## Mg2SiO4 (Fd-3m)
SevenNet-0 (machine-learned potential) results
ΔE_f: -2.78 eV per atom
experiment: formation enthalpy -512 kcal/mol (spinel, 298 K)

## Ga4Te2SeS (R3m)
LDA results
ΔE_f: -0.41 eV per atom